Simulation summary

DFT-HSE06 run on C (space group Fd-3m), Be on C's site next to Mg on C's site, charge +1, spin 1/2, about Cs symmetry, nucleus: Mg with 1 Be at 1.91 Å and 8 C at 2.02 to 2.58 Å, part of the defect, 2.02 Å from the atom with the most spin (remark: the isotropic part lacks core polarization) finished: principal ²⁵Mg hyperfine value (smallest in size) = -0.97 MHz, principal ²⁵Mg hyperfine value (middle in size) = 3.64 MHz, principal ²⁵Mg hyperfine value (largest in size) = 11.4 MHz
DFT-HSE06 run on cubic boron nitride, pair made of Mg replacing B and Si replacing B, charge +1, spin 1/2, about Cs symmetry, nucleus: Mg with 4 N at 1.82 to 1.85 Å, part of the defect, 1.84 Å from the atom with the most spin (remark: the isotropic part lacks core polarization) finished: principal ²⁵Mg hyperfine value (smallest in size) = -3.95 MHz, principal ²⁵Mg hyperfine value (middle in size) = 8.33 MHz, principal ²⁵Mg hyperfine value (largest in size) = 8.34 MHz
DFT-HSE06 run on periclase (magnesium monoxide), pair made of Na replacing Mg and a vacancy on the Mg sublattice, charge 0, spin 3/2, about Cs symmetry, nucleus: Mg with 6 O at 2.00 to 2.22 Å, 4.7 Å from the atom with the most spin (remark: the isotropic part lacks core polarization) finished: principal ²⁵Mg hyperfine value (smallest in size) = 1.37 MHz, principal ²⁵Mg hyperfine value (middle in size) = 2.22 MHz, principal ²⁵Mg hyperfine value (largest in size) = 2.23 MHz